{"formula": "cubic AgAuMg2(110) surface", "sg": "Fm-3m, no. 225", "case": "13.9 Å film", "xc": "r²SCAN", "mean distance to the closest neighbouring atom [Å]": 2.803, "height difference between the highest and lowest nuclei in the film [Å]": 11.71, "min. internuclear distance [Å]": 2.731}
{"formula": "tetragonal PdS(101) surface", "sg": "P4_2/mmc, no. 131", "case": "9.1 Å film", "xc": "r²SCAN", "mean distance to the closest neighbouring atom [Å]": 2.285, "height difference between the highest and lowest nuclei in the film [Å]": 7.429, "min. internuclear distance [Å]": 2.241}
{"formula": "InGa4P4As", "sg": "Cm", "case": "(010) surface, 5.9 Å film", "xc": "HSE06", "mean distance to the closest neighbouring atom [Å]": 2.369, "height difference between the highest and lowest nuclei in the film [Å]": 4.515, "min. internuclear distance [Å]": 2.317}
{"formula": "monoclinic Al5NiCo2Ir2(110) surface", "sg": "P2/m, no. 10", "case": "10.6 Å film", "xc": "r²SCAN", "mean distance to the closest neighbouring atom [Å]": 2.433, "height difference between the highest and lowest nuclei in the film [Å]": 9.796, "min. internuclear distance [Å]": 2.308}
{"formula": "orthorhombic CuYO3(010) surface", "sg": "Pbcm, no. 57", "case": "6.1 Å film", "xc": "HSE06", "mean distance to the closest neighbouring atom [Å]": 1.905, "height difference between the highest and lowest nuclei in the film [Å]": 4.227, "min. internuclear distance [Å]": 1.783}
{"formula": "hexagonal CoTiGe(10-10) surface", "sg": "P6_3mc, no. 186", "case": "13.7 Å film", "xc": "r²SCAN", "mean distance to the closest neighbouring atom [Å]": 2.395, "height difference between the highest and lowest nuclei in the film [Å]": 12.68, "min. internuclear distance [Å]": 2.336}
{"formula": "V4AuAsN2", "sg": "P-6m2", "case": "(11-20) surface, 7.5 Å film", "xc": "r²SCAN", "mean distance to the closest neighbouring atom [Å]": 2.102, "height difference between the highest and lowest nuclei in the film [Å]": 6.900, "min. internuclear distance [Å]": 1.815}
{"formula": "rhombohedral Ru3Ti2Sb2(11-20) surface", "sg": "R3m, no. 160", "case": "4.4 Å film", "xc": "r²SCAN", "mean distance to the closest neighbouring atom [Å]": 2.435, "height difference between the highest and lowest nuclei in the film [Å]": 2.683, "min. internuclear distance [Å]": 2.281}
{"formula": "tetragonal AlRu4Ta2Ti(110) surface", "sg": "P4/mmm, no. 123", "case": "6.6 Å film", "xc": "r²SCAN", "mean distance to the closest neighbouring atom [Å]": 2.603, "height difference between the highest and lowest nuclei in the film [Å]": 4.706, "min. internuclear distance [Å]": 2.540}
{"formula": "tetragonal Co4LaCaGe4(101) surface", "sg": "P4/mmm, no. 123", "case": "3.7 Å film", "xc": "r²SCAN", "mean distance to the closest neighbouring atom [Å]": 2.276, "height difference between the highest and lowest nuclei in the film [Å]": 3.842, "min. internuclear distance [Å]": 2.196}
{"formula": "orthorhombic TlAg2AsS4(010) surface", "sg": "I222, no. 23", "case": "13.6 Å film", "xc": "r²SCAN", "mean distance to the closest neighbouring atom [Å]": 2.400, "height difference between the highest and lowest nuclei in the film [Å]": 12.93, "min. internuclear distance [Å]": 2.151}
{"formula": "cubic CdPo(110) surface", "sg": "F-43m, no. 216", "case": "14.2 Å film", "xc": "r²SCAN", "mean distance to the closest neighbouring atom [Å]": 2.885, "height difference between the highest and lowest nuclei in the film [Å]": 12.44, "min. internuclear distance [Å]": 2.868}